When CdZnGe in P-6m2 (at 8 GPa) is calculated with DFT (PBE), the computed energy gap is 0.0 eV.
We ran PET-OMat-S+D3(BJ) (machine-learned potential) on As1 In3 P2 in Pmm2 (remark: without LO-TO splitting) and found that its top zone-centre optical mode is 328 cm-1.
We ran DFT (PBE) on a nanosheet of Br1 N1 Zn2 (on the lattice of Zn2NCl) (remark: doubtful) and found that its E<sub>vac</sub> − E<sub>CBM</sub> is 3.5 eV.
When Cu2 Ga1 In1 O4 in P-3m1 (+1.5% uniaxial strain along [0001]) is calculated with HSE06+D3(BJ), the computed direct band gap is 2.908 eV.
When Hf1 Mn1 Si4 Zr1 in Cmcm is calculated with DFT (PBE), the V/N is 16 Å3/atom.
When ordered Ba<sub>0.5</sub>Sr<sub>0.5</sub>Bi<sub>3</sub> in P4/mmm (-3% uniaxial strain along [100]) is calculated with DFT (PBE), the V/N is 34 Å3/atom.
When a nanosheet of Se4 Sn1 Zr1 (+1% uniaxial strain along a shortest lattice vector, other dimensions held) is calculated with DFT (PBEsol), the work function Φ is 5.9 eV.
When V2MnCoAs2 in R3m is calculated with PBE+U, the conduction-band effective mass is 1.08 m₀.
When Ca1 Fe1 Mn1 P2 in I-4m2 is calculated with PET-OMat-S (machine-learned potential), the polycrystalline shear modulus in the Voigt-Reuss-Hill approximation is 78.17 GPa, the Young's modulus E in the Hill approximation is 178.5 GPa, the elastic constant C<sub>11</sub> is 236.0 GPa, the elastic constant C<sub>12</sub> is 57.73 GPa, the elastic constant C<sub>13</sub> is 34.90 GPa and the elastic constant C<sub>33</sub> is 96.56 GPa.
We ran vdW-DF2 on F4 Fe1 K1 Na1 in I4mm (at 9 GPa) and found that its largest local magnetic moment (spin contribution) is 3.475 μ_B.
When LiAgClBr in P4/mmm is calculated with DFT (PBEsol), the conduction-band effective mass is 0.27 m₀.
We ran PET-OMat-S (machine-learned potential) on Cd1 Cu2 Mg1 O4 in Pm and found that its B<sub>0</sub> is 102 GPa.
We ran BLYP on TiVSiGe in Pmm2 and found that its enthalpy of formation is -0.1 eV per atom.
We ran r2SCAN meta-GGA on WCrN2 in P3m1 (on the lattice of WMoN2) and found that its electronic DOS in a window of about ±0.2 eV centered on the Fermi energy is 0.244 states/eV per atom, its mean Fermi velocity ⟨v<sub>F</sub>⟩ is 3.631 10⁵ m/s, its spin polarization P close to the Fermi level is 38.81 % and its largest local magnetic moment (spin contribution) is 2.408 μ_B.
When KInS2 in R-3m is calculated with DFT (PBEsol), the hole effective mass m<sub>h</sub>* harmonically averaged over directions is 0.666 m₀.
When TiSiC2 in P3m1 is calculated with DFT (PBEsol), the V/N is 12 Å3/atom.